orthorhombic CrF₈Mn₂Sr (Cmmm), (100)-oriented surface, 3.5 Å slab by DFT (r2SCAN) (remark: not the ground state) -> surface energy 0.55 J/m²
CsVP2S7 (C2), Ge substituting for P, 1 in 6 by optB88-vdW (remark: doubtful: it includes the strain energy of another functional's geometry) -> substitution energy -0.07 eV
cubic BaZn (Pm3̄m), (110)-oriented surface, 22.6 Å slab by vdW-DF3-opt1 -> work function 2.74 eV
HgIn2PbCl4 (C2/m) by DFT-PBEsol (remark: doubtful: it relaxed to a cell whose proportions differ from the given one's by over 8%) -> transverse speed of sound in a polycrystal 1.196 km/s, elastic Debye temperature 130.9 K
tetragonal Rh₅Sc₄Zr (P4/mmm), (110)-oriented surface, 4.5 Å slab by DFT (r2SCAN) -> computed band gap 0.00 eV
monoclinic Cd₃MgS₃Se (Cm), neutral V_Cd (next to 2 S and 2 Se), 48 atoms per supercell by AM05 (remark: doubtful: the moment doesn't fit the electron count, so bands are partly filled on this k-mesh) -> net spin moment of the cell 0.752 μB, largest spin moment on one atom 0.100 μB
monoclinic AsIrTe (P2₁/c) by DFT-PBEsol -> volume 20.3 Å³ per atom
tetragonal RhW (P4/mmm), (110)-oriented surface, 11.6 Å slab by r2SCAN+rVV10 -> work function 4.65 eV
rhombohedral GaMgNiSr (R3m), neutral Ga_Ni, 32 atoms per supercell by WC -> density of states within about 0.4 eV of the Fermi level 0.640 states/eV per atom
monoclinic Ag₃F₂S (C2/m), P_S, site fraction 1/5 by vdW-DF-C09 -> density of states within about 0.4 eV of the Fermi level 0.242 states/eV per atom
Mg5SSe4 (Immm), (010) surface, 10.8 Å film by DFT-PBEsol -> electron affinity 3.25 eV
orthorhombic AsGa₃In₂Sb₄ (Imm2), (010)-oriented surface, 8.8 Å slab by hybrid DFT (HSE06) -> computed smallest direct gap 0.872 eV
TiMnPtAl (F-43m), (110) surface, 8.5 Å film by DFT (LDA) (remark: doubtful) -> computed band gap 0.00 eV
Fe₂O₇PV, (010) thin film, thickness ≈ 8 Å, indexed as {11-20} in the underlying hexagonal cell, S substituted for the outermost O by HISS -> largest spin moment on one atom 3.505 μB
tetragonal Ge₂Ru₃Ta (P4/mmm), (110)-oriented surface, 8.5 Å slab by rev-vdW-DF2 (remark: doubtful: it includes the strain energy of another functional's geometry) -> surface energy 1.59 J/m²
monoclinic Mg₆SSe₂Te₃ (C2/m) by DFT-PBEsol -> shear modulus (Hill average) 37.11 GPa, Young's modulus (Hill average) 91.31 GPa, highest zone-centre vibration of the computed cell 313.1 cm⁻¹, energy of mixing from Mg6SSe5 and Mg6STe5 in the C2/m structure 18.46 meV/atom, Poisson's ratio (Hill average) 0.230, longitudinal speed of sound in a polycrystal 4.899 km/s
orthorhombic Rh₅V (Cmmm), (010)-oriented surface, 11.2 Å slab by SevenNet-l3i5 (machine-learned potential) -> surface energy 1.76 J/m²
rhombohedral AgCu₂Sn₄ (R3̄m), (101̄1)-oriented surface, 11.2 Å slab by PET-MAD-S 1.6 (machine-learned potential) -> surface energy 0.70 J/m²
orthorhombic Co₆NiPd (Pmm2) by AM05 -> density of states within about 0.4 eV of the Fermi level 1.048 states/eV per atom, spin polarisation near the Fermi level -52.34 %, largest spin moment on one atom 1.621 μB
MnFeCoNi (I-4m2), (100) surface, 3.5 Å film by hybrid DFT (HSE06) -> work function 4.24 eV
monoclinic Rh₄Ru (C2/m), neutral V_Rh, 30 atoms per supercell by hybrid DFT (HSE06) -> density of states within about 0.4 eV of the Fermi level 0.913 states/eV per atom
orthorhombic N₂NbY (Pnma), (100)-oriented surface, 8.4 Å slab by hybrid DFT (HSE06) (remark: doubtful: this k-mesh is coarse for a metal) -> electron affinity 3.63 eV
hexagonal CdO (P6₃/mmc), (112̄0)-oriented surface, 9.6 Å slab by DFT (r2SCAN) -> surface energy 0.94 J/m² [experiment: CdO (Fm-3m): mean surface energy 0.5 J/m² (rough surface enthalpy from heat of dissolution of powder, heat of solution calorimetry)]
KHBr2 (I4/mcm) by SCAN -> mean electron mass 0.36 electron masses